Simulation summary

compound  system  method  remark  result
gas-phase protolysis Pt(acac)2 + HN(CH3)2 → Pt(N(CH3)2)(acac) + Hacac  Hacac: acetylacetone (enol), acac: acetylacetonate  transition-state theory with Eckart tunneling on ωB97M-V//ωB97X-D3(BJ)  this method missed its lab check on rates  log10 of the rate constant in cm³ molecule⁻¹ s⁻¹ (100 °C, high-pressure limit) -28.1; log10 of the rate constant in cm³ molecule⁻¹ s⁻¹ (200 °C, high-pressure limit) -24.3; log10 of the rate constant in cm³ molecule⁻¹ s⁻¹ (300 °C, high-pressure limit) -22.4; log10 of the rate constant in cm³ molecule⁻¹ s⁻¹ (400 °C, high-pressure limit) -21.2
Si(CH3)4 + GeH2 → CH3GeH2Si(CH3)2CH3 (insertion, gas phase)  -  transition-state theory with Eckart tunneling on PW6B95-D3(BJ)//ωB97X-D3(BJ)  the same calculation in ωB97M-V missed its lab check on rates; may be far slower at low pressure  log10 of the rate constant in cm³ molecule⁻¹ s⁻¹ (100 °C, high-pressure limit) -22.9; log10 of the rate constant in cm³ molecule⁻¹ s⁻¹ (200 °C, high-pressure limit) -21.0; log10 of the rate constant in cm³ molecule⁻¹ s⁻¹ (300 °C, high-pressure limit) -19.7; log10 of the rate constant in cm³ molecule⁻¹ s⁻¹ (400 °C, high-pressure limit) -18.8
gas-phase reaction MoO2I2 + HN(CH3)2 → MoO2(N(CH3)2)I + HI  -  transition-state theory with Eckart tunneling on PBE0-D3(BJ)//ωB97X-D3(BJ)  the same calculation in ωB97M-V missed its lab check on rates  log10 of the rate constant in cm³ molecule⁻¹ s⁻¹ (100 °C, high-pressure limit) -17.4; log10 of the rate constant in cm³ molecule⁻¹ s⁻¹ (200 °C, high-pressure limit) -16.7; log10 of the rate constant in cm³ molecule⁻¹ s⁻¹ (300 °C, high-pressure limit) -16.3; log10 of the rate constant in cm³ molecule⁻¹ s⁻¹ (400 °C, high-pressure limit) -16.0
gas-phase reaction BBr3 + CH3CH2OH → BBr2OCH2CH3 + HBr  -  transition-state theory with Eckart tunneling on PBE0-D3(BJ)//ωB97X-D3(BJ)  the same calculation in ωB97M-V missed its lab check on rates  log10 of the rate constant in cm³ molecule⁻¹ s⁻¹ (100 °C, high-pressure limit) -14.6; log10 of the rate constant in cm³ molecule⁻¹ s⁻¹ (200 °C, high-pressure limit) -14.6; log10 of the rate constant in cm³ molecule⁻¹ s⁻¹ (300 °C, high-pressure limit) -14.6; log10 of the rate constant in cm³ molecule⁻¹ s⁻¹ (400 °C, high-pressure limit) -14.6
gas-phase reaction Ru(dmbd)(CO)2 + Si(CH3)(OSiH3)3 → Ru(Si(OSiH3)3)(dmbd)(CH3)(CO)2  second reactant: a molecular model of a methyl; surface modeled: a low-k organosilicate; dmbd: 2,3-dimethylbutadiene  transition-state theory with Eckart tunneling on PW6B95-D3(BJ)//ωB97X-D3(BJ)  not checked against measurements; the pair has a much lower bound form, so the molecule may stay on the site instead; part of the path wasn't followed, so the barrier may be higher  log10 of the rate constant in cm³ molecule⁻¹ s⁻¹ (100 °C, high-pressure limit) -22.7; log10 of the rate constant in cm³ molecule⁻¹ s⁻¹ (200 °C, high-pressure limit) -21.6; log10 of the rate constant in cm³ molecule⁻¹ s⁻¹ (300 °C, high-pressure limit) -20.9; log10 of the rate constant in cm³ molecule⁻¹ s⁻¹ (400 °C, high-pressure limit) -20.4
ligand redistribution BBr3(g) + BCl3(g) → BBr2Cl(g) + BBrCl2(g)  -  transition-state theory with Eckart tunneling on CCSD(T)//ωB97X-D3(BJ)  not checked against measurements; its basis overbinds saddles with such heavy atoms, so the barrier is probably too low  log10 of the rate constant in cm³ molecule⁻¹ s⁻¹ (100 °C, high-pressure limit) -23.8; log10 of the rate constant in cm³ molecule⁻¹ s⁻¹ (200 °C, high-pressure limit) -21.8; log10 of the rate constant in cm³ molecule⁻¹ s⁻¹ (300 °C, high-pressure limit) -20.5; log10 of the rate constant in cm³ molecule⁻¹ s⁻¹ (400 °C, high-pressure limit) -19.6
gas-phase protolysis Ni(CH2CHCH2)Cp + (CH3)3CNH2 → Ni((CH3)3CNH)Cp + CH3CHCH2  -  transition-state theory with Eckart tunneling on PBE0-D3(BJ)//ωB97X-D3(BJ)  the same calculation in ωB97M-V missed its lab check on rates; needs a change of spin, so may be far slower  log10 of the rate constant in cm³ molecule⁻¹ s⁻¹ (100 °C, triplet path, high-pressure limit) -24.6; log10 of the rate constant in cm³ molecule⁻¹ s⁻¹ (200 °C, triplet path, high-pressure limit) -22.6; log10 of the rate constant in cm³ molecule⁻¹ s⁻¹ (300 °C, triplet path, high-pressure limit) -21.2; log10 of the rate constant in cm³ molecule⁻¹ s⁻¹ (400 °C, triplet path, high-pressure limit) -20.2
gas-phase reaction SiH2INH2 + NH3 → SiH2(NH2)2 + HI  -  transition-state theory with Eckart tunneling on PBE0-D3(BJ)//ωB97X-D3(BJ)  the same calculation in ωB97M-V missed its lab check on rates; a lower saddle may exist  log10 of the rate constant in cm³ molecule⁻¹ s⁻¹ (100 °C, high-pressure limit) -18.6; log10 of the rate constant in cm³ molecule⁻¹ s⁻¹ (200 °C, high-pressure limit) -17.6; log10 of the rate constant in cm³ molecule⁻¹ s⁻¹ (300 °C, high-pressure limit) -16.9; log10 of the rate constant in cm³ molecule⁻¹ s⁻¹ (400 °C, high-pressure limit) -16.4
gas-phase abstraction reaction of WF6 with GeH3 to give WF5 and GeH3F  -  transition-state theory with Eckart tunneling on ωB97M-V//ωB97X-D3(BJ)  not checked against measurements; strong spin-orbit coupling is left out  log10 of the rate constant in cm³ molecule⁻¹ s⁻¹ (100 °C, high-pressure limit) -14.0; log10 of the rate constant in cm³ molecule⁻¹ s⁻¹ (200 °C, high-pressure limit) -13.5; log10 of the rate constant in cm³ molecule⁻¹ s⁻¹ (300 °C, high-pressure limit) -13.2; log10 of the rate constant in cm³ molecule⁻¹ s⁻¹ (400 °C, high-pressure limit) -13.0
the gas-phase oxidative addition Ru(acac)2(CO) + N2H4 → Ru(acac)2(NH2)2(CO)  acac: acetylacetonate  transition-state theory with Eckart tunneling on PBE0-D3(BJ)//ωB97X-D3(BJ)  the same calculation in ωB97M-V missed its lab check on rates; spin-contaminated; may be far slower at low pressure; the pair may be trapped as a complex  log10 of the rate constant in cm³ molecule⁻¹ s⁻¹ (100 °C, high-pressure limit) -30.6; log10 of the rate constant in cm³ molecule⁻¹ s⁻¹ (200 °C, high-pressure limit) -27.1; log10 of the rate constant in cm³ molecule⁻¹ s⁻¹ (300 °C, high-pressure limit) -24.8; log10 of the rate constant in cm³ molecule⁻¹ s⁻¹ (400 °C, high-pressure limit) -23.2
gas-phase protolysis Sc(Me-amd)Cp2 + N2H4 → Sc(NH2NH)Cp2 + HMe-amd  HMe-amd: N,N'-dimethylacetamidine, Me-amd: N,N'-dimethylacetamidinate  transition-state theory with Eckart tunneling on r2SCAN-D4//ωB97X-D3(BJ)  the same calculation in ωB97M-V missed its lab check on rates; overstated, as the saddle lies below the reactants  log10 of the rate constant in cm³ molecule⁻¹ s⁻¹ (100 °C, high-pressure limit) -17.4; log10 of the rate constant in cm³ molecule⁻¹ s⁻¹ (200 °C, high-pressure limit) -15.4; log10 of the rate constant in cm³ molecule⁻¹ s⁻¹ (300 °C, high-pressure limit) -14.4; log10 of the rate constant in cm³ molecule⁻¹ s⁻¹ (400 °C, high-pressure limit) -14.3
gas-phase abstraction Cu(P(CH3)3)Cp + OH → Cu(P(CH2)(CH3)2)Cp + H2O  -  transition-state theory with Eckart tunneling on r2SCAN-D4//ωB97X-D3(BJ)  not checked against measurements; in ωB97M-V at 300 °C it's limited by collisions, so only an upper bound; overstated, as the saddle lies below the reactants  log10 of the rate constant in cm³ molecule⁻¹ s⁻¹ (100 °C, high-pressure limit) -9.3; log10 of the rate constant in cm³ molecule⁻¹ s⁻¹ (200 °C, high-pressure limit) -9.2; log10 of the rate constant in cm³ molecule⁻¹ s⁻¹ (300 °C, high-pressure limit) -9.2; log10 of the rate constant in cm³ molecule⁻¹ s⁻¹ (400 °C, high-pressure limit) -9.1
vapor-phase exchange reaction of MoI4 with SiH3N(CH3)2 yielding Mo(N(CH3)2)I3 and SiH3I  -  transition-state theory with Eckart tunneling on PW6B95-D3(BJ)//ωB97X-D3(BJ)  not checked against measurements  log10 of the rate constant in cm³ molecule⁻¹ s⁻¹ (100 °C, high-pressure limit) -19.2; log10 of the rate constant in cm³ molecule⁻¹ s⁻¹ (200 °C, high-pressure limit) -18.4; log10 of the rate constant in cm³ molecule⁻¹ s⁻¹ (300 °C, high-pressure limit) -17.9; log10 of the rate constant in cm³ molecule⁻¹ s⁻¹ (400 °C, high-pressure limit) -17.5
gas-phase abstraction MoCp2Cl2 + CH3 → MoCp2Cl + CH3Cl  -  transition-state theory with Eckart tunneling on PBE0-D3(BJ)//ωB97X-D3(BJ)  not checked against measurements  log10 of the rate constant in cm³ molecule⁻¹ s⁻¹ (100 °C, high-pressure limit) -17.8; log10 of the rate constant in cm³ molecule⁻¹ s⁻¹ (200 °C, high-pressure limit) -16.9; log10 of the rate constant in cm³ molecule⁻¹ s⁻¹ (300 °C, high-pressure limit) -16.3; log10 of the rate constant in cm³ molecule⁻¹ s⁻¹ (400 °C, high-pressure limit) -15.8
gas-phase oxidative addition of HI to Pt(CH3)2(CO)2 to form PtH(CH3)2I(CO)2  -  transition-state theory with Eckart tunneling on r2SCAN-D4//ωB97X-D3(BJ)  the same calculation in ωB97M-V missed its lab check on rates; may be far slower at low pressure  log10 of the rate constant in cm³ molecule⁻¹ s⁻¹ (100 °C, high-pressure limit) -22.7; log10 of the rate constant in cm³ molecule⁻¹ s⁻¹ (200 °C, high-pressure limit) -20.8; log10 of the rate constant in cm³ molecule⁻¹ s⁻¹ (300 °C, high-pressure limit) -19.5; log10 of the rate constant in cm³ molecule⁻¹ s⁻¹ (400 °C, high-pressure limit) -18.5
vapor-phase protolysis Rh(hfac)(CO)2 + HCOOH -> Rh(HCOO)(CO)2 + Hhfac  Hhfac: hexafluoroacetylacetone (enol), hfac: hexafluoroacetylacetonate  transition-state theory with Eckart tunneling on PBE0-D3(BJ)//ωB97X-D3(BJ)  the same calculation in ωB97M-V missed its lab check on rates; part of the path wasn't followed, so the barrier may be higher  log10 of the rate constant in cm³ molecule⁻¹ s⁻¹ (100 °C, high-pressure limit) -16.5; log10 of the rate constant in cm³ molecule⁻¹ s⁻¹ (200 °C, high-pressure limit) -15.9; log10 of the rate constant in cm³ molecule⁻¹ s⁻¹ (300 °C, high-pressure limit) -15.5; log10 of the rate constant in cm³ molecule⁻¹ s⁻¹ (400 °C, high-pressure limit) -15.2
gas-phase reaction IrF6 + H2O2 → Ir(OOH)F5 + HF  -  transition-state theory with Eckart tunneling on ωB97M-V//ωB97X-D3(BJ)  this method missed its lab check on rates; needs a change of spin, so may be far slower; overstated, as the saddle lies below the reactants; strong spin-orbit coupling is left out  log10 of the rate constant in cm³ molecule⁻¹ s⁻¹ (100 °C, quartet path, high-pressure limit) -11.3; log10 of the rate constant in cm³ molecule⁻¹ s⁻¹ (200 °C, quartet path, high-pressure limit) -11.5; log10 of the rate constant in cm³ molecule⁻¹ s⁻¹ (300 °C, quartet path, high-pressure limit) -11.6; log10 of the rate constant in cm³ molecule⁻¹ s⁻¹ (400 °C, quartet path, high-pressure limit) -11.6
gas-phase reaction Pt(CH2CHCH2)2 + HBr → Pt(CH2CHCH2)Br + CH3CHCH2  -  transition-state theory with Eckart tunneling on CCSD(T)//ωB97X-D3(BJ)  the same calculation in ωB97M-V missed its lab check on rates; its basis overbinds saddles with such heavy atoms, so the barrier is probably too low  log10 of the rate constant in cm³ molecule⁻¹ s⁻¹ (100 °C, high-pressure limit) -21.2; log10 of the rate constant in cm³ molecule⁻¹ s⁻¹ (200 °C, high-pressure limit) -19.6; log10 of the rate constant in cm³ molecule⁻¹ s⁻¹ (300 °C, high-pressure limit) -18.4; log10 of the rate constant in cm³ molecule⁻¹ s⁻¹ (400 °C, high-pressure limit) -17.6
the gas-phase ligand exchange TaH3Cp2 + AlCl3 → TaH2Cp2Cl + AlHCl2  -  transition-state theory with Eckart tunneling on r2SCAN-D4//ωB97X-D3(BJ)  not checked against measurements; overstated, as the saddle lies below the reactants; the pair may be trapped as a complex  log10 of the rate constant in cm³ molecule⁻¹ s⁻¹ (100 °C, high-pressure limit) -18.0; log10 of the rate constant in cm³ molecule⁻¹ s⁻¹ (200 °C, high-pressure limit) -16.3; log10 of the rate constant in cm³ molecule⁻¹ s⁻¹ (300 °C, high-pressure limit) -15.9; log10 of the rate constant in cm³ molecule⁻¹ s⁻¹ (400 °C, high-pressure limit) -15.8
gas-phase protolysis MnCp2 + CH3CH2OH → Mn(CH3CH2O)Cp + CpH  -  transition-state theory with Eckart tunneling on PBE0-D3(BJ)//ωB97X-D3(BJ)  the same calculation in ωB97M-V missed its lab check on rates; a ground state's spin is unsure  log10 of the rate constant in cm³ molecule⁻¹ s⁻¹ (100 °C, high-pressure limit) -17.3; log10 of the rate constant in cm³ molecule⁻¹ s⁻¹ (200 °C, high-pressure limit) -16.8; log10 of the rate constant in cm³ molecule⁻¹ s⁻¹ (300 °C, high-pressure limit) -16.4; log10 of the rate constant in cm³ molecule⁻¹ s⁻¹ (400 °C, high-pressure limit) -16.1
the gas-phase protolysis WHCl4 + H2 → WH2Cl3 + HCl  -  transition-state theory with Eckart tunneling on ωB97M-V//ωB97X-D3(BJ) (ωB97X-V for some structures)  this method missed its lab check on rates; strong spin-orbit coupling is left out  log10 of the rate constant in cm³ molecule⁻¹ s⁻¹ (100 °C, high-pressure limit) -24.9; log10 of the rate constant in cm³ molecule⁻¹ s⁻¹ (200 °C, high-pressure limit) -22.1; log10 of the rate constant in cm³ molecule⁻¹ s⁻¹ (300 °C, high-pressure limit) -20.4; log10 of the rate constant in cm³ molecule⁻¹ s⁻¹ (400 °C, high-pressure limit) -19.1
gas-phase oxygen transfer Rh(hfac)(CO)2 + N2O → RhO(hfac)(CO)2 + N2  hfac: hexafluoroacetylacetonate  transition-state theory with Eckart tunneling on PW6B95-D3(BJ)//ωB97X-D3(BJ)  the same calculation in ωB97M-V missed its lab check on rates; needs a change of spin, so may be far slower; a path in another spin may be far faster; a far lower saddle may exist  log10 of the rate constant in cm³ molecule⁻¹ s⁻¹ (100 °C, triplet path, high-pressure limit) -45.8; log10 of the rate constant in cm³ molecule⁻¹ s⁻¹ (200 °C, triplet path, high-pressure limit) -38.8; log10 of the rate constant in cm³ molecule⁻¹ s⁻¹ (300 °C, triplet path, high-pressure limit) -34.3; log10 of the rate constant in cm³ molecule⁻¹ s⁻¹ (400 °C, triplet path, high-pressure limit) -31.0
gas-phase protolysis MoHCp2I + HI → MoCp2I2 + H2  -  transition-state theory with Eckart tunneling on r2SCAN-D4//ωB97X-D3(BJ)  the same calculation in ωB97M-V missed its lab check on rates  log10 of the rate constant in cm³ molecule⁻¹ s⁻¹ (100 °C, high-pressure limit) -26.4; log10 of the rate constant in cm³ molecule⁻¹ s⁻¹ (200 °C, high-pressure limit) -23.5; log10 of the rate constant in cm³ molecule⁻¹ s⁻¹ (300 °C, high-pressure limit) -21.6; log10 of the rate constant in cm³ molecule⁻¹ s⁻¹ (400 °C, high-pressure limit) -20.3
gas-phase reaction Hf(CH3)2Cp2 + SiH(NH2)3 → HfH(CH3)2Cp + Si(NH2)3(cyclo[CHCHCHCHCH])  second reactant: a molecular model of a hydride on nitride; surface modeled: silicon nitride  transition-state theory with Eckart tunneling on r2SCAN-D4//ωB97X-D3(BJ)  not checked against measurements; another of the model's groups binds in the highest saddle, which may lie too low  log10 of the rate constant in cm³ molecule⁻¹ s⁻¹ (100 °C, high-pressure limit) -36.3; log10 of the rate constant in cm³ molecule⁻¹ s⁻¹ (200 °C, high-pressure limit) -32.2; log10 of the rate constant in cm³ molecule⁻¹ s⁻¹ (300 °C, high-pressure limit) -29.5; log10 of the rate constant in cm³ molecule⁻¹ s⁻¹ (400 °C, high-pressure limit) -27.5